Simulation summary

When a 2D sheet of Bi₂Te₂Se (biaxially strained in plane by +1.5%) is calculated with PBE+D3, the electron affinity χ is 4.68 eV.

We ran r2SCAN on ordered Ba₀.₅Ca₀.₅NbO₃ [P4/mmm] ([001]–[110] shear strain: +3.6%) and found that its density of states within about 0.2 eV of the Fermi energy is 0.243 states/eV per atom, its E_strain is 3.328 meV per atom and its tangential stress is 2.239 GPa.

We ran PBE on Sn₂Si₄C₃Ge₃ [P3m1] (+1.6% [1-100] uniaxial strain) and found that its computed VBM–CBM gap is 0.00 eV.

We ran PBEsol on TiCe₂O₆ [P-3m1] and found that its calculated density is 6.641 g cm⁻³, its average distance from each atom to its closest neighbor is 2.158 angstrom, its unit-cell edge length a is 3.754 angstrom, its length of lattice vector c is 8.688 angstrom and its mean bond length between the Ti site and its 8 nearest neighbours is 2.151 angstrom.

When ordered LiIn₀.₇₅Ga₀.₂₅Se₂ [R3m] (biaxial ε_∥ = -0.5%, (0001) plane) is calculated with PBE, the volume per atom is 26.2 A^3/atom.

When Ni₃Pd₂RuSi₃ [Amm2] is calculated with PBE, the density of states within about 0.2 eV of the Fermi energy is 0.466 states/eV per atom.

Measurements on Ni3Ga (Pm-3m) find a saturation moment per atom of 0.122 μB (doped with 1 at.% Fe; printed per Fe atom, magnetization). When Ni₃Ga [Pm-3m] is calculated with AM05, the net magnetization is 0.19 Bohr magnetons per atom.

We ran PBEsol on Ga₅CoY [P4/mmm] (at p = 6 GPa) and found that its density of states within about 0.2 eV of the Fermi energy is 0.247 states/eV per atom.